At the DFT (r2SCAN) level, LaYSc2S4 (space group P2/m) shows an interband ε2 (0.5 eV) of 32, an interband ε2 (0.75 eV) of 7.8, an interband ε2 (1 eV) of 3.7, an interband ε2 (1.25 eV) of 2.5, an interband ε2 (1.5 eV) of 2.3 and an interband ε2 (2 eV) of 1.9.

According to DFT (r2SCAN), Mg3Pt4Al (space group P4/mmm, tetragonal) has an interband ε2 (0.5 eV) of 75, an interband ε2 (0.75 eV) of 51, an interband ε2 (1 eV) of 26, an interband ε2 (1.25 eV) of 22, an interband ε2 (1.5 eV) of 19 and an interband ε2 (2 eV) of 14.

At the DFT (r2SCAN) level, ZrNiAl (space group P-62m, hexagonal) shows an interband ε2 (0.5 eV) of 20, an interband ε2 (0.75 eV) of 36, an interband ε2 (1 eV) of 33, an interband ε2 (1.25 eV) of 32, an interband ε2 (1.5 eV) of 28 and an interband ε2 (2 eV) of 27.

At the r2SCAN+rVV10 level, La6As3Te2Se (space group C2/m, monoclinic) shows an interband ε2 (0.5 eV) of 11, an interband ε2 (0.75 eV) of 5.5, an interband ε2 (1 eV) of 2.1, an interband ε2 (1.25 eV) of 1.0, an interband ε2 (1.5 eV) of 0.67 and an interband ε2 (2 eV) of 1.5.

At the DFT (r2SCAN) level, ScRh6Sn4 (space group P-6m2, hexagonal) shows an interband ε2 (3 eV) of 12 and an interband ε2 (5 eV) of 8.1.

According to r2SCAN+U, YbFe2O4 (space group C2/m, monoclinic) has an interband ε2 (3 eV) of 0.61 and an interband ε2 (5 eV) of 3.0.

According to DFT (r2SCAN), SrLaMg2Ru (space group P4/mmm) has an interband ε2 (0.5 eV) of 59, an interband ε2 (0.75 eV) of 26, an interband ε2 (1 eV) of 15, an interband ε2 (1.25 eV) of 9.5, an interband ε2 (1.5 eV) of 7.3 and an interband ε2 (2 eV) of 8.2.

At the DFT (r2SCAN) level, La5Bi2O12 (space group C2/m, monoclinic) shows an interband ε2 (3 eV) of 1.1 and an interband ε2 (5 eV) of 0.71.

According to DFT (r2SCAN), Zr6AgSb2 (space group P-62m) has an interband ε2 (0.5 eV) of 31, an interband ε2 (0.75 eV) of 29, an interband ε2 (1 eV) of 32, an interband ε2 (1.25 eV) of 34, an interband ε2 (1.5 eV) of 28 and an interband ε2 (2 eV) of 21.

At the DFT (r2SCAN) level, Co4BP3 (space group Pm) shows an interband ε2 (0.5 eV) of 3.5, an interband ε2 (0.75 eV) of 5.4, an interband ε2 (1 eV) of 8.5, an interband ε2 (1.25 eV) of 13, an interband ε2 (1.5 eV) of 16 and an interband ε2 (2 eV) of 21.

According to DFT (r2SCAN), Zr5Bi3S (space group P63/mcm) has an interband ε2 (3 eV) of 12 and an interband ε2 (5 eV) of 13.

At the DFT (r2SCAN) level, V3CoNi4 (space group I4/mmm, tetragonal) shows an interband ε2 (3 eV) of 24 and an interband ε2 (5 eV) of 9.1.

According to DFT (r2SCAN), MnFe3 (space group P6_3/mmc, hexagonal) has an interband ε2 (3 eV) of 19 and an interband ε2 (5 eV) of 7.5.

According to DFT (r2SCAN), Sr2Au3In4Bi (space group P-4m2, tetragonal) has an interband ε2 (3 eV) of 12 and an interband ε2 (5 eV) of 4.8.

At the DFT (r2SCAN) level, Ca2Zn3Ga4Si (space group P-4m2, tetragonal) shows an interband ε2 (0.5 eV) of 28, an interband ε2 (0.75 eV) of 28, an interband ε2 (1 eV) of 24, an interband ε2 (1.25 eV) of 16, an interband ε2 (1.5 eV) of 20 and an interband ε2 (2 eV) of 24.

At the r2SCAN+rVV10 level, α-gold monoselenide shows an interband ε2 (3 eV) of 8.2 and an interband ε2 (5 eV) of 9.6.

At the DFT (r2SCAN) level, Ba3Pt2Sn4 (space group C2/m, monoclinic) shows an interband ε2 (0.5 eV) of 37, an interband ε2 (0.75 eV) of 32, an interband ε2 (1 eV) of 28, an interband ε2 (1.25 eV) of 18, an interband ε2 (1.5 eV) of 14 and an interband ε2 (2 eV) of 13.

According to DFT (r2SCAN), Ba2PtIrN2 (space group Pmmm) has an interband ε2 (0.5 eV) of 20, an interband ε2 (0.75 eV) of 13, an interband ε2 (1 eV) of 13, an interband ε2 (1.25 eV) of 5.9, an interband ε2 (1.5 eV) of 3.8 and an interband ε2 (2 eV) of 4.5.

At the DFT (r2SCAN) level, Zr2Pd2Ga3 (space group C2/m, monoclinic) shows an interband ε2 (3 eV) of 13 and an interband ε2 (5 eV) of 10.

At the DFT (r2SCAN) level, Mg4IrPd3 (space group P4/mmm, tetragonal) shows an interband ε2 (3 eV) of 7.5 and an interband ε2 (5 eV) of 4.7.

At the r2SCAN+rVV10 level, orthorhombic TNSe shows an interband ε2 (0.5 eV) of 8.9, an interband ε2 (0.75 eV) of 8.1, an interband ε2 (1 eV) of 7.5, an interband ε2 (1.25 eV) of 6.6, an interband ε2 (1.5 eV) of 8.6 and an interband ε2 (2 eV) of 13.

At the DFT (r2SCAN) level, MgNiPd4Ga2 (space group P4/mmm, tetragonal) shows an interband ε2 (0.5 eV) of 53, an interband ε2 (0.75 eV) of 70, an interband ε2 (1 eV) of 55, an interband ε2 (1.25 eV) of 50, an interband ε2 (1.5 eV) of 45 and an interband ε2 (2 eV) of 16.

At the r2SCAN+rVV10 level, Y2SnTe (space group R-3m, rhombohedral) shows an interband ε2 (0.5 eV) of 14, an interband ε2 (0.75 eV) of 13, an interband ε2 (1 eV) of 15, an interband ε2 (1.25 eV) of 15, an interband ε2 (1.5 eV) of 14 and an interband ε2 (2 eV) of 11.

At the DFT (r2SCAN) level, HfPdPtCu (space group I-4m2) shows an interband ε2 (3 eV) of 18 and an interband ε2 (5 eV) of 10.